Computed values

Zn11InGa in C2/m, monoclinic
functional: r2SCAN
interband contribution to ε2 at 0.5 eV: 170
interband contribution to ε2 at 0.75 eV: 119
interband contribution to ε2 at 1 eV: 84
interband contribution to ε2 at 1.25 eV: 63
interband contribution to ε2 at 1.5 eV: 45
interband contribution to ε2 at 2 eV: 25

Y4Ni2InSi4 in C2/m, monoclinic
functional: r2SCAN
interband contribution to ε2 at 3 eV: 14
interband contribution to ε2 at 5 eV: 9.0

ScZrNiCu in Amm2, orthorhombic
functional: r2SCAN
interband contribution to ε2 at 0.5 eV: 85
interband contribution to ε2 at 0.75 eV: 72
interband contribution to ε2 at 1 eV: 43
interband contribution to ε2 at 1.25 eV: 31
interband contribution to ε2 at 1.5 eV: 23
interband contribution to ε2 at 2 eV: 18

Sc2HfZr in R3m, rhombohedral
functional: r2SCAN
interband contribution to ε2 at 3 eV: 13
interband contribution to ε2 at 5 eV: 6.1

La2Y in P-3m1, trigonal
functional: r2SCAN
interband contribution to ε2 at 0.5 eV: 52
interband contribution to ε2 at 0.75 eV: 45
interband contribution to ε2 at 1 eV: 37
interband contribution to ε2 at 1.25 eV: 35
interband contribution to ε2 at 1.5 eV: 30
interband contribution to ε2 at 2 eV: 23

Ca3Zn4Si4 in Immm, orthorhombic
functional: r2SCAN
interband contribution to ε2 at 3 eV: 26
interband contribution to ε2 at 5 eV: 5.8

SrAg9Al2 in I41/amd, tetragonal
functional: r2SCAN
interband contribution to ε2 at 3 eV: 2.9
interband contribution to ε2 at 5 eV: 4.5

CrCo2ZnN in P4/mmm, tetragonal
functional: r2SCAN
interband contribution to ε2 at 0.5 eV: 34
interband contribution to ε2 at 0.75 eV: 40
interband contribution to ε2 at 1 eV: 29
interband contribution to ε2 at 1.25 eV: 24
interband contribution to ε2 at 1.5 eV: 26
interband contribution to ε2 at 2 eV: 17

Ti2CN in P4/mmm, tetragonal
functional: r2SCAN
interband contribution to ε2 at 3 eV: 12
interband contribution to ε2 at 5 eV: 11

HfZrZn2 in Fm-3m, cubic
functional: r2SCAN
interband contribution to ε2 at 3 eV: 13
interband contribution to ε2 at 5 eV: 6.9

Sc3Pd3Al2 in P63/mcm, hexagonal
functional: r2SCAN
interband contribution to ε2 at 3 eV: 8.8
interband contribution to ε2 at 5 eV: 9.3

HfZrSb in I4/mmm, tetragonal
functional: r2SCAN
interband contribution to ε2 at 3 eV: 9.4
interband contribution to ε2 at 5 eV: 12

Mg2InGa in P4/mmm, tetragonal
functional: r2SCAN
interband contribution to ε2 at 0.5 eV: 19
interband contribution to ε2 at 0.75 eV: 16
interband contribution to ε2 at 1 eV: 27
interband contribution to ε2 at 1.25 eV: 24
interband contribution to ε2 at 1.5 eV: 13
interband contribution to ε2 at 2 eV: 29

MgIn3 in Pm-3m, cubic
functional: r2SCAN
interband contribution to ε2 at 0.5 eV: 87
interband contribution to ε2 at 0.75 eV: 159
interband contribution to ε2 at 1 eV: 112
interband contribution to ε2 at 1.25 eV: 46
interband contribution to ε2 at 1.5 eV: 31
interband contribution to ε2 at 2 eV: 15

Sr3Au2In7 in R-3m, rhombohedral
functional: r2SCAN
interband contribution to ε2 at 0.5 eV: 85
interband contribution to ε2 at 0.75 eV: 53
interband contribution to ε2 at 1 eV: 41
interband contribution to ε2 at 1.25 eV: 33
interband contribution to ε2 at 1.5 eV: 27
interband contribution to ε2 at 2 eV: 15

CaCoGa6 in P4/mmm
functional: r2SCAN
interband contribution to ε2 at 3 eV: 20
interband contribution to ε2 at 5 eV: 7.3

Ag2MgAsSe4 in I-4, tetragonal
functional: r2SCAN+rVV10
interband contribution to ε2 at 3 eV: 7.2
interband contribution to ε2 at 5 eV: 5.8

CaScAu2 in P4/mmm, tetragonal
functional: r2SCAN
interband contribution to ε2 at 3 eV: 8.6
interband contribution to ε2 at 5 eV: 5.3

BaCaAuSi3 in Fmmm
functional: r2SCAN
interband contribution to ε2 at 0.5 eV: 9.1
interband contribution to ε2 at 0.75 eV: 15
interband contribution to ε2 at 1 eV: 23
interband contribution to ε2 at 1.25 eV: 10
interband contribution to ε2 at 1.5 eV: 11
interband contribution to ε2 at 2 eV: 16

Ca2Pd5Zn2Sb in P4/mbm, tetragonal
functional: r2SCAN
interband contribution to ε2 at 3 eV: 9.4
interband contribution to ε2 at 5 eV: 6.2

Yb2CdGe2 in P4/mbm, tetragonal
functional: r2SCAN
interband contribution to ε2 at 0.5 eV: 62
interband contribution to ε2 at 0.75 eV: 45
interband contribution to ε2 at 1 eV: 20
interband contribution to ε2 at 1.25 eV: 15
interband contribution to ε2 at 1.5 eV: 19
interband contribution to ε2 at 2 eV: 13

Zr2Pd4GaAl in P-3m1, trigonal
functional: r2SCAN
interband contribution to ε2 at 3 eV: 14
interband contribution to ε2 at 5 eV: 8.3

Pd5ZnAl4 in P4/mmm
functional: r2SCAN
interband contribution to ε2 at 0.5 eV: 42
interband contribution to ε2 at 0.75 eV: 23
interband contribution to ε2 at 1 eV: 7.3
interband contribution to ε2 at 1.25 eV: 3.5
interband contribution to ε2 at 1.5 eV: 2.1
interband contribution to ε2 at 2 eV: 1.8

SrPd4Zn8 in I4/mmm, tetragonal
functional: r2SCAN
interband contribution to ε2 at 0.5 eV: 82
interband contribution to ε2 at 0.75 eV: 42
interband contribution to ε2 at 1 eV: 28
interband contribution to ε2 at 1.25 eV: 20
interband contribution to ε2 at 1.5 eV: 12
interband contribution to ε2 at 2 eV: 8.5